Simulation summary

We ran PBEsol on HSE06 geometries on a Ti–vacancy defect pair (Ti(Mg)–Va(Mg)) in MgO in Fm-3m (charge +1, spin 1/2, about Cs symmetry, nucleus: Ti with 6 O at 1.87 to 2.11 Å, part of the defect, 4.57 Å from the atom with the most spin) (remark: not checked against measurements; HSE06, which gave the structure, may spread the hole too far) and found that its ⁴⁷Ti quadrupolar coupling constant is -16.1 MHz.